DFT results

Crystal, Space group, Case, Method, Remark, Result
"In-Ga-Zn oxide (amorphous, 10:1:1 metal atomic ratio)", -, "O atom (bonded to 3 In; 3.72 Å from the defect) at an O vacancy holding one H (charge -1; as H on metal; the missing O was bonded to 4 In; nearest metals In at 2.0 Å, In at 2.0 Å, In at 2.5 Å, In at 2.5 Å and Zn at 3.4 Å)", DFT (r2SCAN), "such values missed their lab check; a learned potential made the glass; it may ionize in a larger cell; metals trap two of the electrons, and in HSE06 such forms are almost never as stable as charge +1", electric quadrupole coupling constant C_Q of the O-17 nucleus 4.85 MHz; asymmetry parameter η of the electric field gradient tensor 0.49
bare Rh(111), -, "ordered monolayer of the phosphonic acid C6H7O3P (R-PO(OH)2 → RPO3* + H2, R = phenyl), 4.02 molecules per nm², 2 per cell", rev-vdW-DF2, -, average number of bonds anchoring the adsorbate to the surface 3 per molecule; average length of the bonds between the molecule's oxygen and surface rhodium 2.04 Å
"In-Ga-Zn oxide (amorphous, 1:1:4 metal atomic ratio)", -, "O atom (bonded to 3 Zn; 3.13 Å from the defect) at an O vacancy with one H 3.8 Å away (charge -1; as H on metal; the missing O was bonded to 1 In, 1 Ga and 2 Zn; the metals nearest to the vacant site are Zn at 1.6 Å, In at 1.6 Å, Zn at 2.1 Å, Zn at 2.4 Å and Ga at 2.9 Å)", DFT (r2SCAN), "such values missed their lab check; a learned potential made the glass; it may ionize in a larger cell; metals trap two of the electrons, and in HSE06 such forms are almost never as stable as charge +1", electric quadrupole coupling constant C_Q of the O-17 nucleus 3.25 MHz; asymmetry parameter η of the electric field gradient tensor 0.69
gas-phase reaction HfCp2Cl2 + SiH(OSiH3)3 → HfHCpCl2 + Si(OSiH3)3(cyclo[CHCHCHCHCH]), -, second reactant: a molecular model of a hydride; surface modeled: silica, ωB97X-D3(BJ), -, "first reactant's reacting Hf–C bond length 2.48 Å; MBO of the reacting Hf–C bond in reactant 1 1.80; Hirshfeld partial charge on the Hf atom of the first reactant 0.51 e; second reactant's reacting Si–H bond length 1.47 Å; Mayer's bond order for the reacting silicon-hydrogen bond in the second-listed reactant 0.97; q(Si) (Hirshfeld, reacting atom of reactant 2) 0.56 e"
"Si0.5Ge0.5(100) surface with OH bound to the Si atom and H to the Ge atom of each dimer, on alternating sides of the row", -, "C atom (in C2H5Zn; bonded to 2 H, C and Zn) of reacted ZnEt2 (split into C2H5Zn (on Ge and O) and C2H5 (on Si)), coverage = 0.82/nm2", PBEsol ΔSCF on r2SCAN+rVV10 geometries, not checked against measurements; one random arrangement of the alloy; other products may be lower, "ΔEB(C 1s) vs. C bonded to 2 H, C and Zn in the free ZnEt2 molecule -1.19 eV"
Na-Al co-doped wurtzite ZnO with 25% Na and 25% Al on the cation sites, -, "σ = 0, single SQS configuration, Zn24Na12Al12O48", r2SCAN+rVV10, -, mass per unit volume 4.260 g/cm3; effective polar phonon frequency perpendicular to c 379 cm⁻¹; effective polar phonon frequency along the c axis 376 cm⁻¹
Al3Ni2, P-3m1, "unsupported Ø 0.85 nm nanowire with [2-1-10] axial orientation, made, 17 atoms per unit cell, composition Al10Ni7", PBEsol on rescaled r2SCAN geometries, not checked against measurements, energy ΔE above the bulk crystal at T = 0 K with Ni metal as the reservoir for atoms in excess of stoichiometry 0.867 eV/atom; 0 K surface excess energy per nominal area with a metallic Ni reservoir for off-stoichiometric atoms 2.20 J/m²
pristine Ta(110), -, "surface Ta atom (bonded to H and 10 Ta, and to B of the adsorbate; 0.1 Å above the adsorbate-free surface's top heavy atom; one of 3 alike) beside the adsorbed product of the step BH3 → BH2* + H*, coverage = 0.81/nm2", r2SCAN on r2SCAN+rVV10 geometries, the product may have lower forms, "ground-state Bader charge of Ta 0.29 e; QTAIM charge of Ta in the presence of the core hole, including the hole's charge -0.45 e; initial-state ΔBE(Ta 4f7/2) range across like atoms (max − min) 0.34 eV"